DFT results

Within AM05, Al₂Ta [Pnma, #62] (remark: doubtful: it includes the strain energy of another functional's geometry) is found to have a ΔH_f of -0.26 eV atom⁻¹.

S₃SeSn₅Te [R3m, #160] was studied in SevenNet-l3i5 (machine-learned potential), where its ΔH_f equals -0.38 eV atom⁻¹.

Within BEEF-vdW, Ni₃Si₂Y [P6/mmm, #191] is found to have a ΔH_f of -0.69 eV atom⁻¹.

Within r2SCAN, Ag₅Mg₄Sc [P4/mmm, #123] is found to have a ΔH_f of -0.23 eV atom⁻¹.

Within LDA, IrTeF [P3m1] (remark: doubtful: it relaxed to a cell whose proportions differ from the given one's by over 8%) is found to have a ΔH_f of -0.66 eV atom⁻¹.

Zr5TiGa2C2 [Amm2] was studied in r2SCAN, where its ΔH_f equals -0.79 eV atom⁻¹.

Within PET-OMAD-S+D3(BJ) (machine-learned potential), Ag₂LiS₄Sb [I4̄2m, #121] is found to have a ΔH_f of -0.39 eV atom⁻¹.

Ir₆NbTi₅ [Immm, #71] was studied in r2SCAN+SOC, where its ΔH_f equals -0.92 eV atom⁻¹.